DFT results

Calculations on the (101) Hg1 Se2 Te1 surface in P2_1, No. 4 with r²SCAN+rVV10 yield a surface formation energy of 0.35 J m-2. With r2SCAN meta-GGA, we obtain for the (0001) Ga3 O1 Ti5 surface in P6_3/mcm, No. 193 a surface formation energy of 1.86 J m-2. Calculations on the (100) Ca3 Ga2 O12 Si1 Sn2 surface in I4_1/acd, No. 142 with r2SCAN meta-GGA (remark: may be polar) yield a surface formation energy of 1.65 J m-2. With r2SCAN meta-GGA, we obtain for the (103) surface of BaCu2O2 in I41/amd a surface formation energy of 0.73 J m-2. With r2SCAN meta-GGA, we obtain for the (111) As1 Cd1 P1 surface in Pna2_1, No. 33 (remark: may be polar) a surface formation energy of 0.60 J m-2. Calculations on the (111) surface of Sr4Fe4O11 in Cmmm with r2SCAN meta-GGA (remark: may be polar) yield a surface formation energy of 1.11 J m-2. With r2SCAN meta-GGA, we obtain for the (11-21) Co3 Si1 Ta2 surface in P6_3/mmc, No. 194 a surface formation energy of 2.88 J m-2. Calculations on the (10-11) Bi2 K4 Zn1 surface in R-3m, No. 166 with r²SCAN+rVV10 yield a surface formation energy of 0.23 J m-2. With r²SCAN+rVV10, we obtain for the (01-15) As1 In1 Te1 Zn1 surface in R3m, No. 160 (remark: may be polar) a surface formation energy of 0.75 J m-2. Calculations on the (100) surface of LiGaMo2O8 in P-1 with r2SCAN meta-GGA yield a surface formation energy of 0.37 J m-2. With r2SCAN meta-GGA, we obtain for the (102) Sb1 Sc1 Te1 surface in Pnma, No. 62 a surface formation energy of 0.46 J m-2. With r2SCAN meta-GGA, we obtain for the (0001) Hf1 Ta1 W3 Zr1 surface in R3m, No. 160 a surface formation energy of 3.14 J m-2. Calculations on the (10-10) Ti2AlC MAX phase surface in P6_3/mmc, No. 194 with r2SCAN meta-GGA yield a surface formation energy of 2.08 J m-2. With r2SCAN meta-GGA, we obtain for the (113) Ni4 Si3 Y2 Zn1 surface in P-4m2, No. 115 (spin polarization neglected) a surface formation energy of 1.70 J m-2. With r2SCAN meta-GGA, we obtain for the (21-30) alpha-beryllia surface a surface formation energy of 1.63 J m-2. With r2SCAN meta-GGA, we obtain for the (023) N2 Si1 Ti4 surface in Cmcm, No. 63 a surface formation energy of 2.18 J m-2. Calculations on the (10-11) surface of HfTiZnN in P63mc with r2SCAN meta-GGA yield a surface formation energy of 1.82 J m-2.